{"formula": "SrPdGa4", "sg": "Cmcm", "xc": "PBEsol", "speed of sound (shear waves, polycrystal) [km/s]": 2.278, "θ_D^el [K]": 282.6}
{"formula": "Sc3Au2CuZn3", "sg": "P-62m", "xc": "PET-OMat-S (machine-learned potential)", "remark": "doubtful: it relaxed to a cell whose proportions differ from the given one's by over 8%; without LO-TO splitting", "maximum zone-center phonon frequency (no LO-TO splitting) [cm-1]": 224}
{"formula": "CsK2I2Br", "sg": "Cmmm", "xc": "r2SCAN+D4", "calculated energy band gap [eV]": 4.43}
{"formula": "VRu2Zn", "sg": "Fm-3m", "case": "(110) surface, 6.3 Å film", "xc": "SOGGA", "work function Φ [eV]": 4.75}
{"formula": "Sc3Ru2Ir", "sg": "P4/mmm", "xc": "PBEsol", "volume per atom [Å³ per atom]": 15.9}
{"formula": "AuTlBr4", "sg": "C2/m", "case": "two-dimensional crystal, 3-layer-thick film", "xc": "HISS+SOC", "calculated energy band gap [eV]": 1.93}
{"formula": "PbSnS2(010) surface", "sg": "Pmmn", "case": "5.8 Å slab", "xc": "r2SCAN", "electron affinity χ [eV]": 2.77}
{"formula": "Fe4CoPt3", "sg": "C2/m", "case": "silver-for-platinum substitution (next to 4 Co and 8 Fe), 1-in-12 replacement", "xc": "r2SCAN+rVV10", "remark": "doubtful: the cells may differ in a second way, such as a distortion that only some of them made, so their differences needn't come from the stated change", "ΔE_sub [eV]": 1.41}
{"formula": "PbC4O4", "sg": "I41/amd", "case": "neutral carbon vacancy defect (3-fold site), supercell of 36 atoms", "xc": "r2SCAN", "calculated largest gap near E_F [eV]": 1.892, "calculated energy of the lowest unoccupied state relative to the highest occupied state [eV]": 1.892}
{"formula": "HfZr2CN2", "sg": "I4/mmm", "case": "(110) surface, 9.1 Å film", "xc": "LDA", "remark": "doubtful: it includes the strain energy of another functional's geometry", "E_surf [J/m^2]": 1.86}
{"formula": "Hf10PtSb5", "sg": "C2", "xc": "r2SCAN", "a [Å]": 12.32, "b [Å]": 10.99, "lattice parameter c [Å]": 5.577}
{"formula": "Zr3Ti3SiAs2", "sg": "P-62m", "case": "(10-10) surface, 12.0 Å film", "xc": "LDA", "work function Φ [eV]": 3.81}